First-principles data

At the HSE06 level, ordered K₀.₅Na₀.₅Sr₀.₅Ca₀.₅I₃ (space group R3, #146) (uniaxially strained by -1% along [11-20]) shows a computed direct gap Eg,dir of 5.226 eV. At the HSE06 level, BaSbH (space group P1, #1) (under biaxial strain of -3% in the (010) plane) shows a computed direct gap Eg,dir of 1.146 eV. According to DD-PBE0, Ba₂UP₂O₁₀ (space group C2/m, #12) has a computed direct gap Eg,dir of 6.258 eV. According to r²SCAN, CaPbHgO₂Cl₂ (space group Cm, #8) has a computed direct gap Eg,dir of 3.242 eV. At the GGA-PBEsol level, MgGa₂SiN₄ (space group I-42m, #121) shows a computed direct gap Eg,dir of 2.995 eV. At the HSE06 level, Ca3PbSn2O9 (space group P-3m1) shows a computed direct gap Eg,dir of 2.425 eV. At the HSE06+D3 level, BI3 (space group P63/m) (at 4 GPa) shows a computed direct gap Eg,dir of 3.112 eV and a hole effective mass (harmonic mean over directions) of 0.624 m0. According to HSE06, ordered Ba₀.₅Sr₀.₅O₂ (space group C2/m, #12) has a computed direct gap Eg,dir of 4.844 eV and a median of the optical transition energies of 11.76 eV.